Simulation summary

Compound  System  Method  Remark  Core-level C 1s binding energy (from the vacuum level of the adsorbate-free surface, calibrated to one measured line) [eV]
clean α-Al₂O₃(0001)  C atom (in C5H5; bonded to H and 2 C, and to Al of the surface) of reacted ZrCp(NMe2)3 (split into C6H18N3Zr (on Al and O) and C5H5 (on Al)), adsorbate coverage of 0.73 per nm²  PBEsol ΔSCF on r2SCAN+rVV10 geometries  its lab check passed, but had no case like this; other products may be lower  288.40